Sigma 5 (210)[001] symmetric tilt GB in fcc iridium, loaded along the interface normal at 0 K with lateral lattice parameters held, 30-site bicrystal, 3.9 Å narrowest in-plane repeat, 13 Å between GBs, 450 eV cutoff, strain with respect to the clean bicrystal's length
functional: r2SCAN meta-GGA
distance between the Ir-Ir neighbours that the load stretches most (at 0% strain): 2.41 Å